r2SCAN+rVV10 run on clean Ru(0001), Si atom (bonded to 3 Ru of the surface) of the adsorbed product of the step SiH2Cl* → SiH2* + Cl* (earlier: SiH2Cl2 dissociates at its bond to Cl), surface concentration Γ = 0.99 nm⁻² (remark: two H had left the Si atom beforehand, which the equation doesn't show; the product may have lower forms) finished: shortest adsorbate–surface Si–Ru distance = 2.33 Å, maximum Si–Ru bond distance to the substrate = 2.35 Å, height h above the top non-H atom of the adsorbate-free slab = 1.7 Å